DFT results

Task: estimate the r²SCAN+U result for cobalt antimonate in P-31m (T = 600 K).
Answer: cubic-to-harmonic force ratio in percent at classical thermal displacements 17, percent 4-phonon contribution to τ⁻¹ of heat-carrying phonons 10 and percent of lattice heat conduction due to interband phonon tunneling 6